First-principles data

formula, case, functional, remark, effective correlation energy U_eff at charge state 0 [eV]
interstitial O near the interface of SiO2 on 4H-SiC(11-20), "0.6 Å into the amorphous SiO2 from interface 1, bonded to 2 Si at charge +2, bonded to 2 Si at charge -2", HISS, one site in one model; its rebonding leaves an atom further out short of a bond; the defect moves or rebonds away from this site; its depth differs with its charge; the same calculation in HSE06 missed its lab check, 1.93